formula & case & method & remark & result \\
\hline
a-InGaO (In:Ga = 1:2) & Ga atom (bonded to 5 O; 3.30 Å from the defect) at an O vacancy (charge +2; the missing O was bonded to 3 Ga; nearest metals Ga at 2.1 Å, Ga at 2.4 Å, Ga at 2.5 Å, In at 3.2 Å and Ga at 3.3 Å) & r2SCAN & such values missed their lab check; a learned potential made the glass & ⁷¹Ga quadrupolar coupling constant C_Q 15.6 MHz; η (EFG) 0.64 \\
a-In–Ga–Zn–O with cation ratio In:Ga:Zn = 1:4:1 & Ga atom (bonded to 5 O; 3.22 Å from the defect) at interstitial H (charge -1; as a hydroxyl; nearest metals Ga at 2.5 Å, Ga at 2.5 Å, Ga at 2.7 Å, Ga at 2.9 Å and Zn at 2.9 Å) & LAK on r2SCAN geometries & such values missed their lab check; a learned potential made the glass; metals trap two of the electrons, and in HSE06 such forms are almost never as stable as charge +1; includes a lasting rearrangement of the glass & ⁷¹Ga quadrupolar coupling constant C_Q 10.8 MHz \\
a-GaZnO (Ga:Zn = 2:1) & Ga atom (bonded to 5 O; 3.92 Å from the defect) at an O vacancy holding one H (charge +1; as H on metal; the missing O was bonded to 2 Ga and 1 Zn; nearest metals Ga at 1.6 Å, Zn at 1.9 Å, Ga at 2.1 Å, Zn at 3.4 Å and Zn at 3.7 Å) & LAK on r2SCAN geometries & such values missed their lab check; a learned potential made the glass & ⁷¹Ga quadrupolar coupling constant C_Q -21.9 MHz \\
a-InGaO (In:Ga = 1:5) & Ga atom (bonded to 5 O; 2.34 Å from the defect) at interstitial H (charge -1; as H on metal; nearest metals Ga at 1.5 Å, In at 2.3 Å, Ga at 2.3 Å, Ga at 3.5 Å and Ga at 3.5 Å) & r2SCAN & such values missed their lab check; a learned potential made the glass; usually not the lowest form at this charge; includes a lasting rearrangement of the glass & ⁷¹Ga quadrupolar coupling constant C_Q 14.6 MHz; η (EFG) 0.80 \\
a-In–Ga–Zn–O with cation ratio In:Ga:Zn = 3:1:1 & Ga atom (bonded to 4 O; 3.25 Å from the defect) at an O vacancy with one H 2.2 Å away (charge -1; as H on metal; the missing O was bonded to 2 In and 1 Zn; the metals nearest to the vacant site are In at 1.6 Å, Zn at 1.7 Å, In at 2.4 Å, Ga at 3.3 Å and In at 3.5 Å) & r2SCAN & such values missed their lab check; a learned potential made the glass; it may ionize in a larger cell; metals trap two of the electrons, and in HSE06 such forms are almost never as stable as charge +1; the sign means little, as η is near 1 & ⁷¹Ga quadrupolar coupling constant C_Q 22.0 MHz; η (EFG) 0.98 \\
a-GaZnO (Ga:Zn = 1:2) & Ga atom (bonded to 4 O at 1.80 to 1.88 Å) (the highest in coupling of 3 such), defect-free, quenched sample 4 & HSE06 on r2SCAN geometries & such values missed their lab check; a learned potential made the glass & ⁷¹Ga quadrupolar coupling constant C_Q 18.5 MHz \\
a-In–Ga–Zn–O with cation ratio In:Ga:Zn = 2:3:1 & Ga atom (bonded to 4 O; to 5 O without the defect; 3.05 Å from the defect) at an O vacancy holding one H (charge -1; as H on metal; the missing O was bonded to 1 In and 2 Ga; nearest metals Ga at 1.7 Å, In at 1.8 Å, Ga at 2.1 Å, Ga at 3.0 Å and Ga at 3.5 Å) & HSE06 on r2SCAN geometries & such values missed their lab check; a learned potential made the glass; the structure isn't a minimum in HSE06; metals trap two of the electrons, and in HSE06 such forms are almost never as stable as charge +1; includes a lasting rearrangement of the glass & ⁷¹Ga quadrupolar coupling constant C_Q 12.6 MHz \\
a-In–Ga–Zn–O with cation ratio In:Ga:Zn = 1:3:6 & Ga atom (bonded to 4 O at 1.83 to 1.93 Å), defect-free, quenched sample 5 & HSE06 on r2SCAN geometries & such values missed their lab check; a learned potential made the glass; the sign means little, as η is near 1 & ⁷¹Ga quadrupolar coupling constant C_Q 10.6 MHz \\
a-In–Ga–Zn–O with cation ratio In:Ga:Zn = 1:1:2 & Ga atom (neighbours O at 1.82, 1.85 and 1.86 Å; H at 1.65 Å; nearest metal Ga at 3.01 Å; 1.65 Å from the defect) at an O vacancy holding one H (charge +1; as H on metal; the missing O was bonded to 1 Ga and 2 Zn; nearest metals Ga at 1.9 Å, Zn at 1.9 Å, Zn at 2.5 Å, Ga at 3.3 Å and Zn at 3.4 Å) & r2SCAN & such values missed their lab check; a learned potential made the glass & ⁷¹Ga quadrupolar coupling constant C_Q -8.9 MHz; η (EFG) 0.28 \\
a-In–Ga–Zn–O with cation ratio In:Ga:Zn = 1:2:1 & Ga atom (bonded to 4 O; 3.65 Å from the defect) at an O vacancy holding one H (charge -1; as H on metal; the missing O was bonded to 2 In and 1 Ga; nearest metals Zn at 1.6 Å, Ga at 1.7 Å, In at 2.3 Å, In at 2.5 Å and In at 3.7 Å) & r2SCAN & such values missed their lab check; a learned potential made the glass; metals trap two of the electrons, and in HSE06 such forms are almost never as stable as charge +1 & ⁷¹Ga quadrupolar coupling constant C_Q 9.7 MHz; η (EFG) 0.21 \\
amorphous In-Ga-Zn oxide (In:Ga:Zn = 3:2:1) & Ga atom (neighbours O at 1.87, 1.89, 1.92, 1.94 and 2.02 Å; nearest metal Ga at 3.05 Å; 2.59 Å from the defect) at interstitial H (charge +1; as a hydroxyl; nearest metals Ga at 2.4 Å, Ga at 2.6 Å, Ga at 2.6 Å, In at 2.6 Å and In at 2.9 Å) & LAK on r2SCAN geometries & such values missed their lab check; a learned potential made the glass & ⁷¹Ga quadrupolar coupling constant C_Q 25.9 MHz; η (EFG) 0.23 \\
amorphous Ga2O3 & Ga atom (bonded to 3 O and 1 H; to 4 O without the defect; 1.71 Å from the defect) at an O vacancy holding one H (charge +1; as H on metal; the missing O was bonded to 3 Ga; nearest metals Ga at 1.9 Å, Ga at 1.9 Å, Ga at 2.2 Å, Ga at 3.2 Å and Ga at 3.4 Å) & HSE06 on r2SCAN geometries & such values missed their lab check; a learned potential made the glass & ⁷¹Ga quadrupolar coupling constant C_Q 20.1 MHz \\